Crystal, Symmetry, System, Method, Formation energy [eV per atom]
Ta3InC2S2, "P6_3/mmc, no. 194", -, DFT-r2SCAN, -0.83
Ni5Tl2Ga, "I4/mmm, no. 139", -, DFT-r2SCAN, 0.06
Hf4SiN2, "Cmcm, no. 63", -, DFT-r2SCAN, -1.35
Cs3HgInTeS3, "P2_1/c, no. 14", -, DFT-r2SCAN, -1.06
Sc5Te4Se4, "R3m, no. 160", -, r²SCAN+rVV10, -1.59
NaIrCdH6, "F-43m, no. 216", -, DFT-r2SCAN, -0.27
VNi12CuZn2, "I4/mmm, no. 139", -, DFT-r2SCAN, -0.12
ZnAl2SnN4, "Pc, no. 7", -, DFT-r2SCAN, -0.86
Pd4AsS7, P21, -, DFT-r2SCAN, -0.33
Cd3WN4, "I-42m, no. 121", -, DFT-r2SCAN, -0.10
Sc5Se2S6, "P4_332, no. 212", -, r²SCAN+rVV10, -1.99
TaSi2N4, "P6_3/mmc, no. 194", no spin, DFT-r2SCAN, -1.18
K2La(NO3)5·2H2O, Fdd2, -, DFT-r2SCAN, -1.08
Ca2SnTe3, "I4/mmm, no. 139", -, DFT-r2SCAN, -1.36
Nb3GaSi5, "Cmcm, no. 63", -, DFT-r2SCAN, -0.42
Rb2Zn3Sn2S8, "C222, no. 21", -, DFT-r2SCAN, -0.89
pyrochlore Ho2V2O7, -, -, DFT-HSE06, -3.17
VWC, "Pna2_1, no. 33", -, DFT-r2SCAN, -0.35
Hf8BC3N4, "R-3m, no. 166", -, DFT-PBEsol, -1.44
TlAsO4 (thallic arsenate), "Cmcm, no. 63", -, r²SCAN+rVV10, -1.17
Ti2NS2, "P-3m1, no. 164", -, DFT-r2SCAN, -1.60
Bi8GeV7O32, "P1, no. 1", -, DFT-r2SCAN, -2.01
K2H6C3(HCO3)2, "C2/c, no. 15", -, r²SCAN+rVV10, -1.00
CsBa8O8, "Cmmm, no. 65", -, r²SCAN+rVV10, -2.58